When Bi2Mg2RbCs [#99] is calculated with DFT-LDA, the theoretical band gap is 0.45 eV.
We ran DFT (r2SCAN) on MnAuCuGeSe4 [#82] (remark: doubtful: the cell and its end members may not have kept one structure) and found that its energy of mixing from Cu2MnGeSe4 and Au2MnGeSe4 in the I-42m structure is -0.907 meV/atom.